First-principles data

With HSE06 on r2SCAN geometries, we obtain for Te-substituted Si3Ge (P-4m2, 12.5% of the Ge sublattice, dopant concentration 1.5×10²¹ cm⁻³) (ordered alloy phase, periodic dopants in the neutral charge state, undoped r2SCAN lattice vectors, spin-orbit effects omitted) (remark: not checked against measurements) an EF relative to the CB edge (undoped host, rigid bands, equal number of added electrons) of 0.723 eV and a density of states at the Fermi energy for a rigid-band model of the pristine host with equal electron density of 9.5e+21 per eV per cm³.

Calculations on hexagonal ZnO (P63mc) with Br substituting for 2.78% of the O atoms (1.2×10²¹ cm⁻³) (periodic neutral impurities, r2SCAN lattice of the undoped host, spin-orbit coupling neglected) with r²SCAN (remark: not checked against measurements) yield a Fermi energy EF above the conduction-band minimum (CBM) of 1.210 eV.

Calculations on crystalline GaAs (F-43m) containing 6.25 Ge_Ga impurities per hundred Ga sites (1.4×10²¹ cm⁻³) (periodic neutral impurities, r2SCAN lattice of the undoped host, spin-orbit coupling neglected) with HSE06 on r2SCAN geometries (remark: not checked against measurements; the sampled k-points may miss some valleys) yield an EF − EC (undoped host with the same number of electrons in jellium) of 0.833 eV.

Calculations on InGaZnO4 (R3m) with Hf on 11.1% of the In sites (1.4×10²¹ cm⁻³) (crystal with Ga and Zn in separate layers, periodic array of neutral dopants, at the undoped r2SCAN lattice, site symmetry m, no spin-orbit coupling) with r²SCAN (remark: not checked against measurements; another form is close in energy, and other methods may prefer it) yield an EF relative to the CB edge (undoped host, rigid bands, equal number of added electrons) of 1.338 eV and a density of states at the Fermi energy for a rigid-band model of the pristine host with equal electron density of 2.1e+21 per eV per cm³.

Calculations on 3C-SiC (F-43m) with P on 3.12% of the C sites (1.5×10²¹ cm⁻³) (periodic array of neutral dopants, at the undoped r2SCAN lattice, no spin-orbit coupling) with LAK on r2SCAN geometries (remark: not checked against measurements) yield an EF − EC (undoped host with the same number of electrons in jellium) of 0.631 eV.

Calculations on GaN (P63mc) with Sn on 2.08% of the Ga sites (9.2×10²⁰ cm⁻³) (periodic array of neutral dopants, at the undoped r2SCAN lattice, no spin-orbit coupling) with HSE06 on r2SCAN geometries (remark: not checked against measurements) yield an EF relative to the CB edge (undoped host, rigid bands, equal number of added electrons) of 1.159 eV and a density of states at the Fermi energy for a rigid-band model of the pristine host with equal electron density of 1.6e+21 per eV per cm³.

Calculations on InGaZnO4 (R3m) containing 3.1×10²¹ cm⁻³ of Nb_Zn defects (25% of Zn sites) (crystal with separate Ga and Zn layers, neutral dopants in a periodic supercell, undoped r2SCAN lattice parameters, without SOC) with r²SCAN (remark: not checked against measurements) yield an EF − EC (undoped host with the same number of electrons in jellium) of 1.997 eV.

Calculations on F-43m SiGe containing 3.7×10²⁰ cm⁻³ of Bi_Ge defects (1.56% of Ge sites) (ordered alloy phase, periodic dopants in the neutral charge state, undoped r2SCAN lattice vectors, spin-orbit effects omitted) with LAK on r2SCAN geometries (remark: not checked against measurements) yield an EF − EC (undoped host with the same number of electrons in jellium) of 0.145 eV.

With r²SCAN, we obtain for InGaZnO4 (R3m) with Nb on 11.1% of the Zn sites (1.4×10²¹ cm⁻³) (crystal with Ga and Zn in separate layers, periodic array of neutral dopants, at the undoped r2SCAN lattice, no spin-orbit coupling) (remark: not checked against measurements) an EF − EC (undoped host with the same number of electrons in jellium) of 1.344 eV.

With r²SCAN, we obtain for crystalline SiGe (F-43m) containing 6.25 P_Si impurities per hundred Si sites (1.5×10²¹ cm⁻³) (ordered alloy phase, periodic dopants in the neutral charge state, undoped r2SCAN lattice vectors, spin-orbit effects omitted) (remark: not checked against measurements; the sampled k-points may miss some valleys) a Fermi energy EF above the conduction-band minimum (CBM) of 0.336 eV.

Calculations on hexagonal ZnO (P63mc) with H substituting for 2.78% of the O atoms (1.2×10²¹ cm⁻³) (regular array of uncharged dopant atoms, r2SCAN-optimized cell of the undoped host, site point group 3m, spin-orbit effects omitted) with TASK on r2SCAN geometries (remark: not checked against measurements; another form is close in energy, and other methods may prefer it) yield an EF − EC (undoped host with the same number of electrons in jellium) of 1.150 eV.

Calculations on InGaZnO4 (R3m) containing 1.4×10²¹ cm⁻³ of W_In defects (11.1% of In sites) (gallium and zinc occupying different crystal layers, neutral dopant superlattice, r2SCAN cell parameters of the undoped host, site symmetry m (Cs), SOC excluded) with LAK on r2SCAN geometries (remark: not checked against measurements; dopant states pin the Fermi level, so the carrier count is an estimate) yield a Fermi energy EF above the conduction-band minimum (CBM) of 0.788 eV.